Calculated properties

Within DD-PBE0 on HSE06 geometries, La on Hf's site next to W on Hf's site in monoclinic HfO2 (P21/c) (charge -1, spin 1, about C1 symmetry, nucleus: Hf with 7 O at 2.04 to 2.24 Å, 3.49 Å from the atom with the most spin) is found to have a N↑ − N↓ in the atom's Voronoi cell of 0.003 electrons. A Ru_C center in cubic diamond (carbon) (charge +1, spin 1/2, about D2d symmetry, nucleus: C with 3 C at 1.51 to 1.52 Å and 1 Ru at 1.82 Å, 1.82 Å from the atom with the most spin, mean of 4 alike) was studied in r2SCAN on HSE06 geometries (remark: not a gapped ground state in this method), where its N↑ − N↓ in the atom's Voronoi cell equals 0.004 electrons. N on O's site next to Nb on Zr's site in monoclinic ZrO2 (P21/c) (charge -1, spin 1/2, on the O site with 4 Zr at a mean 2.21 Å, about C1 symmetry, nucleus: Nb with 6 O at 2.03 to 2.28 Å and 1 N at 2.04 Å, part of the defect and with the most spin) was studied in PBEsol on HSE06 geometries, where its N↑ − N↓ in the atom's Voronoi cell equals 0.632 electrons. The Mn_Ga-V_N complex in wurtzite gallium mononitride (charge +2, spin 3/2, about Cs symmetry, nucleus: Mn with 3 N at 1.90 to 1.91 Å, part of the defect and with the most spin) was studied in r2SCAN on HSE06 geometries (remark: may be spin-contaminated), where its N↑ − N↓ in the atom's Voronoi cell equals 3.561 electrons. Within HSE06 hybrid DFT, the Bi_Ge-C_Ge complex in diamond-cubic germanium (at the measured lattice, charge 0, spin 1/2, about C3v symmetry, nucleus: Ge with 4 Ge at 2.45 to 2.46 Å, 5.88 Å from the atom with the most spin, mean of 3 alike) is found to have a N↑ − N↓ in the atom's Voronoi cell of 0.009 electrons, a site-projected net spin of s character (PAW sphere) of 0.002 electrons and a local p-channel spin population (PAW-sphere projection) of 0.004 electrons. The C_Si-Ti_Si complex in beta-trisilicon tetranitride (charge -1, spin 1/2, about Cs symmetry, nucleus: Si with 4 N at 1.68 to 1.76 Å, 3.01 Å from the atom with the most spin, mean of 2 alike) was studied in PBEsol on HSE06 geometries, where its N↑ − N↓ in the atom's Voronoi cell equals 0.018 electrons. Within PBEsol on HSE06 geometries, the S_P-V_Ga complex in zinc-blende gallium monophosphide (F-43m) (charge -1, spin 1/2, about Cs symmetry, nucleus: P with 4 Ga at 2.36 to 2.41 Å, 3.98 Å from the atom with the most spin, mean of 2 alike) is found to have a N↑ − N↓ in the atom's Voronoi cell of 0.039 electrons. A Re_Al center in wurtzite aluminium nitride (P6₃mc) (charge -1, spin 5/2, about C3v symmetry, nucleus: Re with 4 N at 2.09 to 2.15 Å, part of the defect and with the most spin) was studied in HSE06 hybrid DFT, where its N↑ − N↓ in the atom's Voronoi cell equals 3.446 electrons, its site-projected net spin of s character (PAW sphere) equals 0.047 electrons, its local p-channel spin population (PAW-sphere projection) equals 0.142 electrons and its d-orbital spin population in the atom's PAW sphere equals 3.004 electrons. The Ga_Si-Crᵢ complex in diamond cubic elemental silicon (charge +1, spin 2, about Cs symmetry, nucleus: Si with 4 Si at 2.33 to 2.42 Å and 1 Cr at 2.52 Å, 2.52 Å from the atom with the most spin, mean of 2 alike) was studied in HSE06 hybrid DFT, where its N↑ − N↓ in the atom's Voronoi cell equals 0.056 electrons, its site-projected net spin of s character (PAW sphere) equals -0.003 electrons, its local p-channel spin population (PAW-sphere projection) equals 0.006 electrons and its d-orbital spin population in the atom's PAW sphere equals 0.007 electrons. Within HSE06 hybrid DFT, Mg on Ti's site next to a vacancy of O in rutile TiO2 (P42/mnm) (charge -1, spin 1/2, about C1 symmetry, nucleus: Ti with 6 O at 1.97 to 2.05 Å, with the most spin) is found to have a N↑ − N↓ in the atom's Voronoi cell of 0.754 electrons, a site-projected net spin of s character (PAW sphere) of 0.007 electrons, a local p-channel spin population (PAW-sphere projection) of 0.006 electrons and a d-orbital spin population in the atom's PAW sphere of 0.731 electrons. Hf on Y's site next to interstitial O in cubic Y2O3 (Ia-3) (charge 0, spin 1/2, on the Y site with 6 O at a mean 2.28 Å, about C1 symmetry, nucleus: Y with 7 O at 2.23 to 2.52 Å, 2.52 Å from the atom with the most spin) was studied in PBEsol on HSE06 geometries (remark: this charge is never the stable one), where its N↑ − N↓ in the atom's Voronoi cell equals 0.006 electrons. Pt on Ga's site in beta-Ga2O3 (C2/m) (charge 0, spin 1/2, on the Ga site with 6 O at a mean 2.00 Å, about C1 symmetry, nucleus: Ga with 6 O at 1.94 to 2.06 Å, 3.1 Å from the atom with the most spin) was studied in PBEsol on HSE06 geometries, where its N↑ − N↓ in the atom's Voronoi cell equals 0.000 electrons. The Al_Si-Sn_Si complex in low quartz (silicon(IV) oxide) (charge +1, spin 1, about C1 symmetry, nucleus: Sn with 4 O at 1.87 to 2.05 Å, part of the defect, 2.05 Å from the atom with the most spin) was studied in r2SCAN on HSE06 geometries (remark: HSE06, which gave the structure, may spread the hole too far), where its N↑ − N↓ in the atom's Voronoi cell equals -0.008 electrons. Within HSE06 hybrid DFT, the C_Si-Cl_C complex in 4H-carborundum (4H polytype, charge 0, spin 1/2, on the hexagonal site of C and the quasi-cubic site of Si, about Cs symmetry, nucleus: Si with 4 C at 1.88 to 1.91 Å and 1 Si at 2.65 Å, 2.65 Å from the atom with the most spin, mean of 2 alike) is found to have a N↑ − N↓ in the atom's Voronoi cell of 0.058 electrons, a site-projected net spin of s character (PAW sphere) of 0.002 electrons, a local p-channel spin population (PAW-sphere projection) of 0.002 electrons and a d-orbital spin population in the atom's PAW sphere of 0.015 electrons. Within DD-PBE0 on HSE06 geometries, the Al_Hf-Hᵢ complex in hafnium zirconate (Pc) (polar orthorhombic phase, Hf and Zr in alternate (001) planes, charge +1, spin 1/2, about C1 symmetry, nucleus: Hf with 7 O at 2.08 to 2.22 Å, 2.13 Å from the atom with the most spin) (remark: a lower, rearranged state exists) is found to have a N↑ − N↓ in the atom's Voronoi cell of -0.014 electrons. The F_O-Ti_Hf complex in zircon-type hafnium(IV) silicate (charge -1, spin 1, about Cs symmetry, nucleus: F with 1 Si at 1.65 Å and 1 Hf at 2.24 Å, part of the defect, 2.75 Å from the atom with the most spin) was studied in HSE06 hybrid DFT, where its N↑ − N↓ in the atom's Voronoi cell equals 0.034 electrons, its site-projected net spin of s character (PAW sphere) equals 0.003 electrons and its local p-channel spin population (PAW-sphere projection) equals 0.006 electrons. The Ge_La-Ge_La complex in hexagonal lanthanum sesquioxide (P-3m1) (charge +1, spin 1/2, about C1 symmetry, nucleus: La with 7 O at 2.31 to 3.03 Å, 4.89 Å from the atom with the most spin) was studied in HSE06 hybrid DFT (remark: this charge is never the stable one), where its N↑ − N↓ in the atom's Voronoi cell equals 0.004 electrons, its local p-channel spin population (PAW-sphere projection) equals 0.001 electrons and its d-orbital spin population in the atom's PAW sphere equals 0.001 electrons. Within DD-PBE0 on HSE06 geometries, a Mn_B center in cubic boron nitride (F-43m) (charge 0, spin 2, about D2d symmetry, nucleus: Mn with 4 N at 1.81 to 1.82 Å, part of the defect and with the most spin) (remark: the ground state is unsure) is found to have a N↑ − N↓ in the atom's Voronoi cell of 3.493 electrons. A Cr_Ga center in zinc-blende gallium monoarsenide (F-43m) (charge 0, spin 3/2, about C3v symmetry, nucleus: Ga with 4 As at 2.44 to 2.46 Å, 3.97 Å from the atom with the most spin, mean of 3 alike) was studied in HSE06 hybrid DFT, where its N↑ − N↓ in the atom's Voronoi cell equals 0.003 electrons, its site-projected net spin of s character (PAW sphere) equals 0.003 electrons and its local p-channel spin population (PAW-sphere projection) equals -0.003 electrons. The Cl_O-La_Al complex in α-aluminum(III) oxide (R-3c) (charge 0, spin 1/2, about C1 symmetry, nucleus: Cl with 3 Al at 2.13 to 2.25 Å and 1 La at 2.61 Å, part of the defect, 2.61 Å from the atom with the most spin) was studied in HSE06 hybrid DFT (remark: this charge is never the stable one), where its N↑ − N↓ in the atom's Voronoi cell equals 0.054 electrons, its local p-channel spin population (PAW-sphere projection) equals -0.005 electrons and its d-orbital spin population in the atom's PAW sphere equals 0.019 electrons. Within DD-PBE0 on HSE06 geometries, an Os_Ti center in tetragonal strontium titanium trioxide (charge +2, spin 1, about C1 symmetry, nucleus: Os with 6 O at 1.87 to 1.96 Å, part of the defect and with the most spin) (remark: some of the distortion may be the host's own) is found to have a N↑ − N↓ in the atom's Voronoi cell of 1.206 electrons. An Ag_Si center in zinc-blende SiGe (F-43m) (an ordered alloy, charge 0, spin 1/2, about Cs symmetry, nucleus: Ag with 4 Ge at 2.47 to 2.54 Å, part of the defect, 2.53 Å from the atom with the most spin) was studied in r2SCAN on HSE06 geometries (remark: not the lowest state that a search found; not HSE06's ground state; may be spin-contaminated; sensitive to the k-mesh), where its N↑ − N↓ in the atom's Voronoi cell equals 0.131 electrons. Within PBEsol on HSE06 geometries, the In_Sn-In_Sn complex in cassiterite (tin(IV) oxide) (charge 0, spin 1, about Cs symmetry, nucleus: Sn with 6 O at 2.01 to 2.16 Å, 5.13 Å from the atom with the most spin) (remark: not a gapped ground state in this method) is found to have a N↑ − N↓ in the atom's Voronoi cell of -0.006 electrons.